First-principles data

[DFT-r2SCAN] K4ZnSb2 in R-3m, +2% biaxial strain in the (10-10) plane, other dimensions held: min. optical phonon freq. at Γ (imag. as negative) = 27.19 cm^-1
[DFT-r2SCAN] MgCd2S3 in I-4m2, #119, +1.5% uniaxial deformation along [001]: min. optical phonon freq. at Γ (imag. as negative) = 51.65 cm^-1, lattice thermal conductivity at 300 K, averaged over x, y and z = 9.937 W/m·K, κL (⊥ c, 300 K) = 10.88 W/m·K, average κL at 300 K (isotopically pure) = 10.24 W/m·K
[SevenNet-l3i5 (machine-learned potential)] Sr3Ga3Ge2SbO14 in P321, #150: min. optical phonon freq. at Γ (imag. as negative) = 44.91 cm^-1
[HSEsol] KIBr2 in R-3m, #166: min. optical phonon freq. at Γ (imag. as negative) = 13.55 cm^-1
[DFT-r2SCAN] GaNbO4 in C2/m, #12: min. optical phonon freq. at Γ (imag. as negative) = 110.8 cm^-1, lattice thermal conductivity at 300 K, averaged over x, y and z = 9.126 W/m·K, average κL at 300 K (isotopically pure) = 9.143 W/m·K
[DFT-r2SCAN] Heusler TiCo2Sn: min. optical phonon freq. at Γ (imag. as negative) = 210.9 cm^-1
[PBE0+SOC] RbBaF3 in R3c, #161: min. optical phonon freq. at Γ (imag. as negative) = 70.92 cm^-1
[PET-MAD-S 1.6 (machine-learned potential)] Ti2VC2Si in P-6m2, #187: min. optical phonon freq. at Γ (imag. as negative) = 97.61 cm^-1